Computed values

- beta-silicon carbide, Zn_Si, neutral, 2 unpaired electrons, 1e20 defects/cm³: r2SCAN + T-matrix and Boltzmann transport (remark: this method missed its lab check; leaves out scattering by the defect's spin or reorientation; rough, as its spin state depends on the k-points) mean phonon-defect scattering rate from the force-constant change alone (2 THz) 0.84 ns⁻¹, mean phonon-defect scattering rate from the force-constant change alone (3 THz) 5.6 ns⁻¹, mean phonon-defect scattering rate from the force-constant change alone (4 THz) 28 ns⁻¹, mean phonon-defect scattering rate from the force-constant change alone (6 THz) 250 ns⁻¹, mean phonon-defect scattering rate from the force-constant change alone (8 THz) 150 ns⁻¹, mean phonon-defect scattering rate from the force-constant change alone (12 THz) 80 ns⁻¹
- BN (F-43m), Co on B's site, charge -1, 3 unpaired electrons, no free-carrier scattering, 1e20 defects/cm³: HSE06 (partly with r2SCAN force constants) + T-matrix and Boltzmann transport (remark: the same calculation in r2SCAN missed its lab check on dopants that give free carriers; the defect's scattering is probably a little low; leaves out scattering by the defect's spin or reorientation) mean phonon-defect scattering rate from the force-constant change alone (3 THz) 0.094 ns⁻¹, mean phonon-defect scattering rate from the force-constant change alone (4 THz) 0.31 ns⁻¹, mean phonon-defect scattering rate from the force-constant change alone (6 THz) 1.8 ns⁻¹, mean phonon-defect scattering rate from the force-constant change alone (8 THz) 7.9 ns⁻¹, mean phonon-defect scattering rate from the force-constant change alone (12 THz) 130 ns⁻¹, mean phonon-defect scattering rate from the force-constant change alone (16 THz) 130 ns⁻¹
- β-silicon nitride, Ge_Si, neutral, 1e20 defects/cm³: r2SCAN + T-matrix and Boltzmann transport (remark: this method missed its lab check; this method makes the pure crystal's conductivity far too high) mean phonon-defect scattering rate from the force-constant change alone (2 THz) 0.051 ns⁻¹, mean phonon-defect scattering rate from the force-constant change alone (3 THz) 0.75 ns⁻¹, mean phonon-defect scattering rate from the force-constant change alone (4 THz) 1.1 ns⁻¹, mean phonon-defect scattering rate from the force-constant change alone (6 THz) 5.7 ns⁻¹, mean phonon-defect scattering rate from the force-constant change alone (8 THz) 30 ns⁻¹, mean phonon-defect scattering rate from the force-constant change alone (12 THz) 52 ns⁻¹
- GaP (gallium phosphide), Ta_Ga, neutral, 2 unpaired electrons, 1e20 defects/cm³: HSE06 (partly with r2SCAN force constants) + T-matrix and Boltzmann transport (remark: the same calculation in r2SCAN missed its lab check; leaves out scattering by the defect's spin or reorientation; from a small supercell, whose images affect the defect strongly) mean phonon-defect scattering rate from the force-constant change alone (0.5 THz) 0.0088 ns⁻¹, mean phonon-defect scattering rate from the force-constant change alone (1 THz) 0.16 ns⁻¹, mean phonon-defect scattering rate from the force-constant change alone (1.5 THz) 0.96 ns⁻¹, mean phonon-defect scattering rate from the force-constant change alone (2 THz) 4.1 ns⁻¹, mean phonon-defect scattering rate from the force-constant change alone (3 THz) 33 ns⁻¹
- beta-gallium oxide, Cu_Ga, octahedral Ga site, neutral, 2 unpaired electrons, 1e20 defects/cm³: HSE06 (partly with r2SCAN force constants) + T-matrix and Boltzmann transport (remark: the same calculation in r2SCAN missed its lab check; leaves out scattering by the defect's spin or reorientation) mean phonon-defect scattering rate from the force-constant change alone (1.5 THz) 0.25 ns⁻¹, mean phonon-defect scattering rate from the force-constant change alone (2 THz) 0.75 ns⁻¹, mean phonon-defect scattering rate from the force-constant change alone (3 THz) 3.0 ns⁻¹, mean phonon-defect scattering rate from the force-constant change alone (4 THz) 19 ns⁻¹, mean phonon-defect scattering rate from the force-constant change alone (6 THz) 19 ns⁻¹
- cubic diamond (carbon), Au_C, neutral, 3 unpaired electrons, 1e20 defects/cm³: r2SCAN + T-matrix and Boltzmann transport (remark: this method missed its lab check; leaves out scattering by the defect's spin or reorientation) mean phonon-defect scattering rate from the force-constant change alone (4 THz) 0.22 ns⁻¹, mean phonon-defect scattering rate from the force-constant change alone (6 THz) 1.2 ns⁻¹, mean phonon-defect scattering rate from the force-constant change alone (8 THz) 4.3 ns⁻¹, mean phonon-defect scattering rate from the force-constant change alone (12 THz) 60 ns⁻¹, mean phonon-defect scattering rate from the force-constant change alone (16 THz) 170 ns⁻¹, mean phonon-defect scattering rate from the force-constant change alone (24 THz) 100 ns⁻¹
- ZnInGaO4 (indium gallium zinc oxide) (R3m, rhombohedral), Au_Ga, ordered model, neutral, 1e20 defects/cm³: PBEsol (partly with r2SCAN force constants) + T-matrix and Boltzmann transport (remark: the same calculation in r2SCAN missed its lab check; the real, disordered material conducts heat much less well) mean phonon-defect scattering rate from the force-constant change alone (0.5 THz) 0.021 ns⁻¹, mean phonon-defect scattering rate from the force-constant change alone (1 THz) 0.33 ns⁻¹, mean phonon-defect scattering rate from the force-constant change alone (1.5 THz) 2.5 ns⁻¹, mean phonon-defect scattering rate from the force-constant change alone (2 THz) 67 ns⁻¹, mean phonon-defect scattering rate from the force-constant change alone (3 THz) 55 ns⁻¹, mean phonon-defect scattering rate from the force-constant change alone (4 THz) 41 ns⁻¹
- InN (indium nitride), Al_In, neutral, 1e20 defects/cm³: PBEsol (partly with r2SCAN force constants) + T-matrix and Boltzmann transport (remark: the same calculation in r2SCAN missed its lab check; the host's gap nearly or wholly closes in this functional) mean phonon-defect scattering rate from the force-constant change alone (0.5 THz) 0.0075 ns⁻¹, mean phonon-defect scattering rate from the force-constant change alone (1 THz) 0.12 ns⁻¹, mean phonon-defect scattering rate from the force-constant change alone (1.5 THz) 0.65 ns⁻¹, mean phonon-defect scattering rate from the force-constant change alone (2 THz) 2.3 ns⁻¹, mean phonon-defect scattering rate from the force-constant change alone (3 THz) 25 ns⁻¹, mean phonon-defect scattering rate from the force-constant change alone (4 THz) 36 ns⁻¹
- wurtzite AlN (P63mc), Fe on Al's site, charge +1, 4 unpaired electrons, no free-carrier scattering, 1e20 defects/cm³: r2SCAN + T-matrix and Boltzmann transport (remark: this method missed its lab check on dopants that give free carriers; the defect's scattering is probably a little low; leaves out scattering by the defect's spin or reorientation; sensitive to a small gap between the defect's levels) mean phonon-defect scattering rate from the force-constant change alone (2 THz) 0.93 ns⁻¹, mean phonon-defect scattering rate from the force-constant change alone (3 THz) 4.8 ns⁻¹, mean phonon-defect scattering rate from the force-constant change alone (4 THz) 16 ns⁻¹, mean phonon-defect scattering rate from the force-constant change alone (6 THz) 74 ns⁻¹, mean phonon-defect scattering rate from the force-constant change alone (8 THz) 66 ns⁻¹, mean phonon-defect scattering rate from the force-constant change alone (12 THz) 69 ns⁻¹
- α-alumina, C_Al, charge +1, C relaxed off the site, no free-carrier scattering, 1e20 defects/cm³: r2SCAN + T-matrix and Boltzmann transport (remark: this method missed its lab check on dopants that give free carriers; the defect's scattering is probably a little low) mean phonon-defect scattering rate from the force-constant change alone (2 THz) 1.5 ns⁻¹, mean phonon-defect scattering rate from the force-constant change alone (3 THz) 7.7 ns⁻¹, mean phonon-defect scattering rate from the force-constant change alone (4 THz) 27 ns⁻¹, mean phonon-defect scattering rate from the force-constant change alone (6 THz) 210 ns⁻¹, mean phonon-defect scattering rate from the force-constant change alone (8 THz) 200 ns⁻¹, mean phonon-defect scattering rate from the force-constant change alone (12 THz) 210 ns⁻¹
- ZnO (zinc oxide), F_i, charge -1, no free-carrier scattering, 1e20 defects/cm³: PBEsol (partly with r2SCAN force constants) + T-matrix and Boltzmann transport (remark: the same calculation in r2SCAN missed its lab check on dopants that give free carriers; the defect's scattering is probably a little low; the longest shear waves are probably too slow) mean phonon-defect scattering rate from the force-constant change alone (0.5 THz) 0.034 ns⁻¹, mean phonon-defect scattering rate from the force-constant change alone (1 THz) 0.48 ns⁻¹
- zinc-blende GaAs (F-43m), Mn on Ga's site, charge -1, 5 unpaired electrons, no free-carrier scattering, 1e20 defects/cm³: PBEsol (partly with r2SCAN force constants) + T-matrix and Boltzmann transport (remark: the same calculation in r2SCAN missed its lab check on dopants that give free carriers; the defect's scattering is probably a little low; leaves out scattering by the defect's spin or reorientation) mean phonon-defect scattering rate from the force-constant change alone (0.5 THz) 0.038 ns⁻¹, mean phonon-defect scattering rate from the force-constant change alone (1 THz) 0.90 ns⁻¹, mean phonon-defect scattering rate from the force-constant change alone (1.5 THz) 15 ns⁻¹, mean phonon-defect scattering rate from the force-constant change alone (2 THz) 53 ns⁻¹, mean phonon-defect scattering rate from the force-constant change alone (3 THz) 38 ns⁻¹, mean phonon-defect scattering rate from the force-constant change alone (4 THz) 3.7 ns⁻¹
- Ge (germanium), Si_Ge, neutral, 1e20 defects/cm³: HSE06 (partly with r2SCAN force constants) + T-matrix and Boltzmann transport (remark: the same calculation in r2SCAN missed its lab check) mean phonon-defect scattering rate from the force-constant change alone (0.5 THz) 0.00018 ns⁻¹, mean phonon-defect scattering rate from the force-constant change alone (1 THz) 0.0034 ns⁻¹, mean phonon-defect scattering rate from the force-constant change alone (1.5 THz) 0.026 ns⁻¹, mean phonon-defect scattering rate from the force-constant change alone (2 THz) 0.44 ns⁻¹, mean phonon-defect scattering rate from the force-constant change alone (3 THz) 2.5 ns⁻¹, mean phonon-defect scattering rate from the force-constant change alone (4 THz) 2.2 ns⁻¹
- MgO (magnesium oxide), P_i, charge +3, no free-carrier scattering, 1e20 defects/cm³: r2SCAN + T-matrix and Boltzmann transport (remark: this method missed its lab check on dopants that give free carriers; the defect's scattering is probably a little low) mean phonon-defect scattering rate from the force-constant change alone (2 THz) 17 ns⁻¹, mean phonon-defect scattering rate from the force-constant change alone (3 THz) 93 ns⁻¹, mean phonon-defect scattering rate from the force-constant change alone (4 THz) 220 ns⁻¹, mean phonon-defect scattering rate from the force-constant change alone (6 THz) 390 ns⁻¹, mean phonon-defect scattering rate from the force-constant change alone (8 THz) 330 ns⁻¹, mean phonon-defect scattering rate from the force-constant change alone (12 THz) 340 ns⁻¹
- Si (silicon), N_Si, neutral, 1 unpaired electron, N relaxed off the site, 1e20 defects/cm³: PBEsol (partly with r2SCAN force constants) + T-matrix and Boltzmann transport (remark: the same calculation in r2SCAN missed its lab check; leaves out scattering by the defect's spin or reorientation; from a small supercell, whose images affect the defect strongly; sensitive to a small gap between the defect's levels) mean phonon-defect scattering rate from the force-constant change alone (1 THz) 0.25 ns⁻¹, mean phonon-defect scattering rate from the force-constant change alone (1.5 THz) 1.5 ns⁻¹, mean phonon-defect scattering rate from the force-constant change alone (2 THz) 6.6 ns⁻¹, mean phonon-defect scattering rate from the force-constant change alone (3 THz) 100 ns⁻¹, mean phonon-defect scattering rate from the force-constant change alone (4 THz) 100 ns⁻¹, mean phonon-defect scattering rate from the force-constant change alone (6 THz) 120 ns⁻¹
- zinc-blende Ge0.5Si0.5, Li_i, ordered model, charge +1, no free-carrier scattering, 1e20 defects/cm³: PBEsol (partly with r2SCAN force constants) + T-matrix and Boltzmann transport (remark: the same calculation in r2SCAN missed its lab check on dopants that give free carriers; the real, disordered material conducts heat much less well) mean phonon-defect scattering rate from the force-constant change alone (0.5 THz) 0.0011 ns⁻¹, mean phonon-defect scattering rate from the force-constant change alone (1 THz) 0.020 ns⁻¹, mean phonon-defect scattering rate from the force-constant change alone (1.5 THz) 0.14 ns⁻¹, mean phonon-defect scattering rate from the force-constant change alone (2 THz) 1.1 ns⁻¹, mean phonon-defect scattering rate from the force-constant change alone (3 THz) 28 ns⁻¹, mean phonon-defect scattering rate from the force-constant change alone (4 THz) 31 ns⁻¹
- GaN (gallium nitride), Ta_Ga, charge +2, no free-carrier scattering, 1e20 defects/cm³: HSE06 (partly with r2SCAN force constants) + T-matrix and Boltzmann transport (remark: the same calculation in r2SCAN missed its lab check on dopants that give free carriers; the defect's scattering is probably a little low; from a small supercell, whose images affect the defect strongly) mean phonon-defect scattering rate from the force-constant change alone (1 THz) 0.044 ns⁻¹, mean phonon-defect scattering rate from the force-constant change alone (1.5 THz) 0.23 ns⁻¹, mean phonon-defect scattering rate from the force-constant change alone (2 THz) 0.71 ns⁻¹, mean phonon-defect scattering rate from the force-constant change alone (3 THz) 3.5 ns⁻¹, mean phonon-defect scattering rate from the force-constant change alone (4 THz) 11 ns⁻¹, mean phonon-defect scattering rate from the force-constant change alone (6 THz) 33 ns⁻¹
- monoclinic hafnium oxide, Sn_Hf, charge -2, no free-carrier scattering, 1e20 defects/cm³: PBEsol (partly with r2SCAN force constants) + T-matrix and Boltzmann transport (remark: the same calculation in r2SCAN missed its lab check on dopants that give free carriers; the defect's scattering is probably a little low; the host's anharmonic force constants fit less well than usual) mean phonon-defect scattering rate from the force-constant change alone (1.5 THz) 6.5 ns⁻¹, mean phonon-defect scattering rate from the force-constant change alone (2 THz) 32 ns⁻¹, mean phonon-defect scattering rate from the force-constant change alone (3 THz) 79 ns⁻¹, mean phonon-defect scattering rate from the force-constant change alone (4 THz) 69 ns⁻¹, mean phonon-defect scattering rate from the force-constant change alone (6 THz) 92 ns⁻¹, mean phonon-defect scattering rate from the force-constant change alone (8 THz) 120 ns⁻¹
- zinc-blende aluminum phosphide (F-43m, cubic), Ge_Al, charge +1, no free-carrier scattering, 1e20 defects/cm³: HSE06 (partly with r2SCAN force constants) + T-matrix and Boltzmann transport (remark: the same calculation in r2SCAN missed its lab check on dopants that give free carriers; the defect's scattering is probably a little low) mean phonon-defect scattering rate from the force-constant change alone (1 THz) 0.0084 ns⁻¹, mean phonon-defect scattering rate from the force-constant change alone (1.5 THz) 0.050 ns⁻¹, mean phonon-defect scattering rate from the force-constant change alone (2 THz) 0.18 ns⁻¹, mean phonon-defect scattering rate from the force-constant change alone (3 THz) 1.9 ns⁻¹, mean phonon-defect scattering rate from the force-constant change alone (4 THz) 11 ns⁻¹, mean phonon-defect scattering rate from the force-constant change alone (6 THz) 18 ns⁻¹
- zinc-blende InAs (F-43m), interstitial H, charge +1, no free-carrier scattering, 1e20 defects/cm³: PBEsol (partly with r2SCAN force constants) + T-matrix and Boltzmann transport (remark: the same calculation in r2SCAN missed its lab check on dopants that give free carriers; the defect's scattering is probably a little low; the host's gap nearly or wholly closes in this functional; rough, as an atom is too loosely held to be harmonic) mean phonon-defect scattering rate from the force-constant change alone (0.5 THz) 0.73 ns⁻¹, mean phonon-defect scattering rate from the force-constant change alone (1 THz) 87 ns⁻¹, mean phonon-defect scattering rate from the force-constant change alone (1.5 THz) 39 ns⁻¹, mean phonon-defect scattering rate from the force-constant change alone (2 THz) 34 ns⁻¹
- bixbyite indium oxide, Ga_In, S6-symmetric In site, charge +2, no free-carrier scattering, 1e20 defects/cm³: HSE06 (partly with r2SCAN force constants) + T-matrix and Boltzmann transport (remark: the same calculation in r2SCAN missed its lab check on dopants that give free carriers; the defect's scattering is probably a little low; rough, as an atom is too loosely held to be harmonic) mean phonon-defect scattering rate from the force-constant change alone (0.5 THz) 0.17 ns⁻¹, mean phonon-defect scattering rate from the force-constant change alone (1 THz) 3.0 ns⁻¹, mean phonon-defect scattering rate from the force-constant change alone (1.5 THz) 19 ns⁻¹, mean phonon-defect scattering rate from the force-constant change alone (2 THz) 82 ns⁻¹, mean phonon-defect scattering rate from the force-constant change alone (3 THz) 140 ns⁻¹, mean phonon-defect scattering rate from the force-constant change alone (4 THz) 120 ns⁻¹
- InP (indium phosphide), O_P, charge +1, no free-carrier scattering, 1e20 defects/cm³: PBEsol (partly with r2SCAN force constants) + T-matrix and Boltzmann transport (remark: the same calculation in r2SCAN missed its lab check on dopants that give free carriers; the defect's scattering is probably a little low; the change in the bonds probably reaches beyond the atoms calculated) mean phonon-defect scattering rate from the force-constant change alone (0.5 THz) 0.0041 ns⁻¹, mean phonon-defect scattering rate from the force-constant change alone (1 THz) 0.28 ns⁻¹, mean phonon-defect scattering rate from the force-constant change alone (1.5 THz) 5.3 ns⁻¹, mean phonon-defect scattering rate from the force-constant change alone (2 THz) 45 ns⁻¹, mean phonon-defect scattering rate from the force-constant change alone (3 THz) 10 ns⁻¹